Calculations on tris(dimethylamino)silane adsorbed on amorphous SiO<sub>2</sub> with 4.1 OH/nm² (surface cell area 1.45 nm²) with transition-state theory on optB88-vdW//r²SCAN+rVV10 (remark: not checked against measurements; one patch of a glass that a learned potential made; the slab has a lower form) yield an Arrhenius activation energy of molecular desorption at 250 °C of 1.40 eV, a 150 °C rate constant for desorption as the intact molecule, as log10(k/s⁻¹) of 3.2, a 250 °C rate constant for desorption as the intact molecule, as log10(k/s⁻¹) of 6.4, a 350 °C rate constant for desorption as the intact molecule, as log10(k/s⁻¹) of 8.5 and a 450 °C rate constant for desorption as the intact molecule, as log10(k/s⁻¹) of 10.0.

Calculations on tetrakis(dimethylamido)hafnium adsorbed on a full inhibitor layer of HCOOH (bound by HCOOH + NH2* → CHO2* + NH3; 4.3 per nm²), less one molecule per cell, on amorphous Si<sub>3</sub>N<sub>4</sub> surface with 4.3 NH<sub>2</sub> nm⁻² and 4.3 NH nm⁻² (surface cell area 1.16 nm²) with transition-state theory on optB88-vdW//r²SCAN+rVV10 (remark: not checked against measurements; one patch of a glass that a learned potential made; the slab has a lower form; with estimated vibrations) yield an Arrhenius activation energy of molecular desorption at 250 °C of 1.22 eV, a 150 °C rate constant for desorption as the intact molecule, as log10(k/s⁻¹) of 8.2, a 250 °C rate constant for desorption as the intact molecule, as log10(k/s⁻¹) of 11.0 and a 350 °C rate constant for desorption as the intact molecule, as log10(k/s⁻¹) of 12.9.

Calculations on HfCl4 adsorbed on a full inhibitor layer of 3-hexyne (bound by hexyne → C6H9* + ½ H2; 3.4 per nm²), less one molecule per cell, on clean W(110) (surface cell area 1.48 nm²) with transition-state theory on r²SCAN+rVV10 (remark: not checked against measurements; with estimated vibrations) yield an Arrhenius activation energy of molecular desorption at 250 °C of 0.51 eV, a log10 of the desorption prefactor of the molecularly adsorbed species in s⁻¹ at 250 °C of 16.5, a 150 °C rate constant for desorption as the intact molecule, as log10(k/s⁻¹) of 10.4, a 250 °C rate constant for desorption as the intact molecule, as log10(k/s⁻¹) of 11.6 and a 350 °C rate constant for desorption as the intact molecule, as log10(k/s⁻¹) of 12.4.

With transition-state theory on HSE06-D3(BJ)//r²SCAN+rVV10, we obtain for Mo(CO)6 adsorbed on a full inhibitor layer of ethanethiol (bound by EtSH + OH* → C2H5S* + H2O; 4.5 per nm²), less one molecule per cell, on amorphous Al<sub>2</sub>O<sub>3</sub> with 7.2 OH/nm² (surface cell area 1.11 nm²) (remark: not checked against measurements; one patch of a glass that a learned potential made; the slab has a lower form; with estimated vibrations) an Arrhenius activation energy of molecular desorption at 250 °C of 0.64 eV, a 150 °C rate constant for desorption as the intact molecule, as log10(k/s⁻¹) of 8.8, a 250 °C rate constant for desorption as the intact molecule, as log10(k/s⁻¹) of 10.3 and a 350 °C rate constant for desorption as the intact molecule, as log10(k/s⁻¹) of 11.2.